First-principles data

- hexagonal Na₆CoSe₄ (space group P6₃mc, no. 186): r2SCAN largest magnetic moment from the spin density integrated over an atomic sphere 2.38 μB, splitting between spin-up and spin-down bands averaged over the top 1 eV of filled states 0.005 eV, average spin splitting within 1 eV above the conduction band minimum 0.001 eV, energy difference E_non-AM − EAM between the most stable non-altermagnetic and altermagnetic orders -0.6 meV per magnetic atom
- tetragonal MoPt₉Al₂ (space group P4/mmm, no. 123): r2SCAN largest magnetic moment from the spin density integrated over an atomic sphere 0.77 μB
- ScTi2 (space group Cmcm): r2SCAN largest magnetic moment from the spin density integrated over an atomic sphere 0.66 μB, energy difference E_non-AM − EAM between the most stable non-altermagnetic and altermagnetic orders -8.1 meV per magnetic atom
- orthorhombic Cs₃MnS₃ (space group Cmce, no. 64): r²SCAN+rVV10 largest magnetic moment from the spin density integrated over an atomic sphere 3.36 μB, energy difference E_non-AM − EAM between the most stable non-altermagnetic and altermagnetic orders -168 meV per magnetic atom
- trigonal SrAlRuO₆ (space group P312, no. 149): r2SCAN largest magnetic moment from the spin density integrated over an atomic sphere 0.53 μB
- orthorhombic La₃Co₃Cu (space group Cmcm, no. 63): r2SCAN largest magnetic moment from the spin density integrated over an atomic sphere 1.53 μB, energy difference E_non-AM − EAM between the most stable non-altermagnetic and altermagnetic orders -112 meV per magnetic atom
- rhombohedral TlHg₂UI₆ (space group R3̄, no. 148): r²SCAN+U largest magnetic moment from the spin density integrated over an atomic sphere 1.59 μB
- CaY2 (space group P-3m1): r2SCAN largest magnetic moment from the spin density integrated over an atomic sphere 0.09 μB
- monoclinic NiMnO(BO₃) (space group Pc, no. 7): r²SCAN+U largest magnetic moment from the spin density integrated over an atomic sphere 3.34 μB, energy difference E_non-AM − EAM between the most stable non-altermagnetic and altermagnetic orders -0.2 meV per magnetic atom
- NaGe2VO6 (space group C2/c): r²SCAN+U largest magnetic moment from the spin density integrated over an atomic sphere 1.52 μB
- orthorhombic BaCaMnSe₃ (space group Cmcm, no. 63): r²SCAN+rVV10 largest magnetic moment from the spin density integrated over an atomic sphere 4.14 μB
- orthorhombic V₁₂PdSn₃ (space group Pmmm, no. 47): r2SCAN largest magnetic moment from the spin density integrated over an atomic sphere 1.35 μB, energy difference E_non-AM − EAM between the most stable non-altermagnetic and altermagnetic orders -5.9 meV per magnetic atom
- Ti5Mn (space group P4/mmm): r2SCAN largest magnetic moment from the spin density integrated over an atomic sphere 0.79 μB
- monoclinic Ba₂CmWO₆ (space group C2/m, no. 12): r²SCAN+U largest magnetic moment from the spin density integrated over an atomic sphere 6.30 μB
- Li2MgNpSe4 (space group P2/m): r2SCAN largest magnetic moment from the spin density integrated over an atomic sphere 3.05 μB
- orthorhombic LaUPu₂O₈ (space group Pmmm, no. 47): r²SCAN+U largest magnetic moment from the spin density integrated over an atomic sphere 3.61 μB
- hexagonal Ni₃Ga (space group P6₃/mmc, no. 194): r2SCAN largest magnetic moment from the spin density integrated over an atomic sphere 0.40 μB
- tetragonal Cu₂MnGe (space group P4/mmm, no. 123): r2SCAN largest magnetic moment from the spin density integrated over an atomic sphere 3.59 μB
- trigonal Li₂UN₂ (space group P3̄m1, no. 164): r2SCAN largest magnetic moment from the spin density integrated over an atomic sphere 1.62 μB
- tetragonal K₂TcBrCl₅ (space group I4mm, no. 107): r²SCAN+rVV10 largest magnetic moment from the spin density integrated over an atomic sphere 2.06 μB
- triclinic C₄H₂₀MnN₂O₁₀S₂ (space group P1̄, no. 2): r²SCAN+U+rVV10 largest magnetic moment from the spin density integrated over an atomic sphere 4.29 μB
- hexagonal Zn₂Co₃O₈ (space group P6₃mc, no. 186): r²SCAN+U largest magnetic moment from the spin density integrated over an atomic sphere 0.82 μB, energy difference E_non-AM − EAM between the most stable non-altermagnetic and altermagnetic orders -2.1 meV per magnetic atom
- orthorhombic Sc₂CoNiGa (space group Imm2, no. 44): r2SCAN largest magnetic moment from the spin density integrated over an atomic sphere 0.37 μB
- rhombohedral Ba₂CrTaS₆ (space group R3̄m, no. 166): r2SCAN largest magnetic moment from the spin density integrated over an atomic sphere 2.62 μB